crystal	system	theory	remark	E_rem, lowest value among the sites found, any ligands sourced from the surface [eV]
initially bare Si0.5Ge0.5(100), with buckled dimers (p(2×2)), after adsorbing 8.2 Br per nm²	removal of one surface atom as GeBr4(g), 1.23 nm² cell	HSE06//r²SCAN+rVV10	not checked against measurements; a rebuilt layer, which a real surface needn't reach; an upper bound; one random arrangement of the alloy	2.32
Si(110):H (one H atop each top-layer Si atom) at an added H coverage of 4.8 per nm²	removal of one surface atom as SiH4(g), A = 1.25 nm² per surface cell	RPBE//r²SCAN+rVV10	not checked against measurements; a rebuilt layer, which a real surface needn't reach; an upper bound	0.15
initially bare Al(100), after adsorbing 0.8 O per nm²	removal of one surface atom as Al(g), 1.27 nm² cell	rev-vdW-DF2//r²SCAN+rVV10	not checked against measurements; a rebuilt layer, which a real surface needn't reach; an upper bound	3.79
bare Cu(110) surface	removal of one surface atom as Cu(g), A = 0.72 nm² per surface cell	rev-vdW-DF2//r²SCAN+rVV10	not checked against measurements; an upper bound	3.91